Computed values

crystal & symmetry & method & energy of mixing from CsLiCdO2 and KLiCdO2 in the C2/m structure [meV/atom] \\
\hline
ordered Cs$_{0.5}$K$_{0.5}$LiCdO$_2$ & Cm & BLYP & 9.858 \\